Simulation summary

| Crystal | Symmetry | Case | Method | Remark | Result |
|---|---|---|---|---|---|
| CdSnGeO5 | C2/c | - | DFT (PBEsol) | - | ΔEf -1.58 eV per atom |
| CaMgSe2 | R-3m | - | DFT (PBEsol) | - | directionally averaged hole effective mass (harmonic mean) 0.383 mₑ; G_VRH 36.01 GPa; Hill-averaged Young's modulus 89.58 GPa; C11 103.8 GPa; C12 34.20 GPa |
| Si3Se4 | Pbam | - | DFT (LDA) | doubtful: it relaxed to a cell whose proportions differ from the given one's by over 8% | computed band gap 0.00 eV |
| PdCuSn2 | Fm-3m | - | DFT (r2SCAN) | - | V/N 18.7 Å3/atom |
| barium bismuth oxide (BaBi2O4) | C2/m | at a pressure of 1.5 GPa | mBEEF | - | computed minimum direct band gap 2.891 eV |
| CaLa2CoNi intermetallic | Pm | - | vdW-DF-cx | doubtful: it includes the strain energy of another functional's geometry | formation energy referenced to the Cmmm phases of CaLa2Ni2 and CaLa2Co2 -6.100 meV/atom |
| InGeTe2 | R-3m | (0001)-plane biaxial strain: +1.5% | DFT (PBEsol) | - | room-temperature resistivity 40.2 μΩ cm |
| mercury platinum chloride (HgPtCl6) | C2/m | - | TASK | doubtful | CBM effective mass 2.54 mₑ |
| magnesium scandium hafnium oxide (MgSc2HfO6) | R3 | - | DFT (PBEsol) | doubtful | CBM effective mass 2.12 mₑ |
| Rh2NiAl intermetallic | P4/mmm | - | DFT (PBEsol) | - | V/N 12.6 Å3/atom |
| Sr3LaY3O9 | R3 | - | MACE-MPA-0+D3(BJ) (machine-learned potential) | - | ΔEf -3.40 eV per atom |
| zirconium tantalum carbide (ZrTa2C) | P6_3/mmc | - | DFT (r2SCAN) | - | ρ 11.94 g cm⁻³; ⟨dNN⟩ 2.424 Å; unit-cell parameter a 3.116 Å; lattice parameter c 15.38 Å; ⟨dNN⟩ (Ta site, 3-fold coordination) 2.193 Å |
| scandium gold oxide (ScAuO2) | R-3m | (0001)-plane biaxial strain: +2% | PBEsol on HSE06 bands+SOC | - | orientation-averaged electron mobility at 300 K 125.3 cm² V⁻¹ s⁻¹; directionally averaged electron mobility in the plane of the applied strain at T = 300 K 152.7 cm² V⁻¹ s⁻¹; mobility of electrons along the normal to the strained plane at T = 300 K 70.56 cm² V⁻¹ s⁻¹; hole mobility at 300 K averaged over x, y and z 58.52 cm² V⁻¹ s⁻¹; mean mobility of holes parallel to the strained plane at 300 K 75.37 cm² V⁻¹ s⁻¹; μh (300 K, perpendicular to the strained plane) 24.80 cm² V⁻¹ s⁻¹ |
| ZrCoPtZn intermetallic | F-43m | - | DFT (r2SCAN) | without LO-TO splitting | ω_max(Γ) 215 cm⁻¹ |
| Ga4BP5 | I-4m2 | - | DFT (r2SCAN) | - | lowest zone-center optical phonon frequency (negative if imaginary) 85.92 cm⁻¹ |
| HgZn2SeTe2 | Imm2 | - | DFT (r2SCAN) | without LO-TO splitting | ω_max(Γ) 194 cm⁻¹ |
| NbAuAl2 intermetallic | P4/mmm | - | rev-vdW-DF2 | - | ΔEf -0.29 eV per atom |
| YRu | Pm-3m | - | OFR2 | - | density of electronic states g(E) within roughly 0.2 eV on either side of the Fermi level 0.826 states/eV per atom; mean carrier speed at the Fermi energy 5.798 10⁵ m/s; direction-averaged Drude plasma frequency 7.008 eV; bulk resistivity × MFP, directional mean 7.697 10⁻¹⁶ Ω m² |
| hafnium manganese cobalt germanide (HfMnCoGe) | F-43m | - | DFT (PBEsol) | - | ΔEf -0.39 eV per atom |
| ZrTe2 | R-3m | +2.4% uniaxial strain along [11-20] | HSE06+D3(BJ) | - | computed band gap 0.00 eV |
| Al4BSb5 | R3m | - | r²SCAN+SOC | doubtful: the gap is so narrow that the bands may be crossed or inverted | computed minimum direct band gap 0.075 eV |
| indium gallium aluminum arsenide (InGa3AlAs5) | Imm2 | - | TASK | - | computed minimum direct band gap 1.445 eV |
| gold bromide (AuBr) | I4_1/amd | - | DFT (r2SCAN) | - | computed band gap 2.36 eV |
| Ga3AlNAs3 | Amm2 | - | DFT (PBEsol) | - | lowest zone-center optical phonon frequency (negative if imaginary) 57.00 cm⁻¹ |